DFT results

Calculations on YCo2SiP (I4mm) with SevenNet-l3i5 (machine-learned potential) yield an E_form of -0.96 eV per atom.
Calculations on MgAgSb (F-43m) with DFT-PBEsol yield an E_form of -0.25 eV per atom.
Calculations on Cd7S4Te3 (R3m) with hybrid DFT (HSE06) (remark: doubtful: it includes the strain energy of another functional's geometry) yield an E_form of -0.66 eV per atom.
With DFT (r2SCAN), we obtain for Ti3Zn (P63/mmc) an E_form of -0.10 eV per atom.
With SevenNet-l3i5 (machine-learned potential), we obtain for HfZr3N2 (Amm2) an E_form of -1.26 eV per atom.
With RPA@r2SCAN, we obtain for AlNbO4 (Cmmm) an E_form of -2.98 eV per atom.
With r2SCAN+SOC, we obtain for Hf2TiN (Cmmm) an E_form of -0.90 eV per atom.
Calculations on CaZrPt2Al (I-4m2) with rev-vdW-DF2 (remark: doubtful: it includes the strain energy of another functional's geometry) yield an E_form of -0.94 eV per atom.
Calculations on MgIn2S4 (P-42m) with DFT-PBEsol yield an E_form of -0.80 eV per atom.
Calculations on Mg2LaPd2 (I4/mmm) with DFT (r2SCAN) yield an E_form of -0.67 eV per atom.
With DFT-PBEsol, we obtain for Li2ScBO4 (I-4) an E_form of -2.62 eV per atom.
Calculations on kesterite-type Cu2ZnSiTe4 with DFT (r2SCAN) yield an E_form of -0.23 eV per atom.
With DFT (LDA), we obtain for LaLuTa2O8 (C2) (remark: doubtful: it includes the strain energy of another functional's geometry) an E_form of -3.59 eV per atom.
Calculations on Ca2La4Co3Ni (Cm) with DFT (r2SCAN) yield an E_form of 0.03 eV per atom.
With MS-PBEl, we obtain for BaSn3Te4 (Pm-3m) (remark: doubtful: it includes the strain energy of another functional's geometry) an E_form of -0.57 eV per atom.
With DFT (LDA), we obtain for LiNaMoO4 (I-4) (remark: doubtful: it includes the strain energy of another functional's geometry) an E_form of -2.26 eV per atom.
With BLYP, we obtain for TaMoSi (Cmcm) (remark: doubtful: it includes the strain energy of another functional's geometry) an E_form of -0.15 eV per atom.
With DFT (r2SCAN), we obtain for KRb2BiF6 (R3) an E_form of -2.83 eV per atom.
Calculations on Ga4NPAs2 (Amm2) with OFR2 (remark: doubtful: it includes the strain energy of another functional's geometry) yield an E_form of -0.27 eV per atom.
With MS2, we obtain for HfSiCSn (R3m) (remark: doubtful: it includes the strain energy of another functional's geometry) an E_form of 0.58 eV per atom.
Calculations on Hf2ZrSnS8 (C2/m) with SOGGA (remark: doubtful: it includes the strain energy of another functional's geometry) yield an E_form of -1.23 eV per atom.
With BLYP, we obtain for MoBr3 (R-3c) (remark: not the ground state; doubtful: a missing or small moment may come from starting with too little spin, or none) an E_form of -0.64 eV per atom. In the lab, MoBr3 (phase not stated) shows a formation enthalpy of -284 kJ/mol (298 K).
Calculations on KAgRbIrH6 (F-43m) with PET-OMat-S+D3(BJ) (machine-learned potential) yield an E_form of -0.08 eV per atom.
With vdW-DF3-opt1, we obtain for TiZrSn2Bi2 (P4mm) (remark: doubtful: it includes the strain energy of another functional's geometry) an E_form of -0.29 eV per atom.
Calculations on Hf2ZrN4 (C2/m) with DFT-PBEsol yield an E_form of -1.71 eV per atom.
Calculations on LuCuSn (P63mc) with hybrid DFT (HSE06) yield an E_form of -0.65 eV per atom.
Calculations on Sr2Pd2Au2Si3Ge (C2) with vdW-DF (remark: doubtful: it includes the strain energy of another functional's geometry) yield an E_form of -0.54 eV per atom.
Calculations on Y4Te3Se4 (C2/m) with DFT (r2SCAN) yield an E_form of -1.85 eV per atom.
Calculations on GaB4As5 (Cm) with r2SCAN+SOC (remark: doubtful: it includes the strain energy of another functional's geometry) yield an E_form of -0.07 eV per atom.
Calculations on PbGe7 (P-4m2) with rMS-RPBEl yield an E_form of 0.10 eV per atom.
Calculations on Zn4S3Se (Pmm2) with mBEEF (remark: doubtful: it includes the strain energy of another functional's geometry) yield an E_form of -0.85 eV per atom.
With MACE-MPA-0 (machine-learned potential), we obtain for Hf2Zr4TiVN4 (Imm2) an E_form of -1.18 eV per atom.